Experiment gives CoSn1.5Te1.5 (alloy, trigonal, R-3) a density of 7.5 g/cm³ (calculated from X-ray cell).
Task: estimate the r2SCAN result for Sn3Co2Te3 (R-3).
Answer: formation energy relative to the convex hull 0.0 meV/atom, crystal binding energy relative to isolated atoms 3.47 eV/atom, D_calc 7.46 g/cm³ and SOC-corrected formation energy -0.205 eV/atom

Task: estimate the r2SCAN result for SnPd3Sb2 (P21/m).
Answer: optical absorption per unit volume of a small spherical particle in water between 400 and 700 nm 18 μm²/μm³ and optical absorption per unit volume of a small spherical particle in water between 700 and 1350 nm 4.5 μm²/μm³

Task: estimate the r2SCAN result for Sc4CoRh3 (P4/mmm).
Answer: reflectance dip wavelength 430 nm and minimum reflectance of the dip 35 %

Task: estimate the r2SCAN with spin–orbit coupling result for ThOSe (P4/nmm).
Answer: split-off energy Δ_so 0.73 eV, spin splitting of the valence band 0.00 meV, valence-band spin-splitting coefficient α 0.00 eV Å, conduction band spin-splitting energy 0.00 meV and spin-splitting coefficient α_CB 0.00 eV Å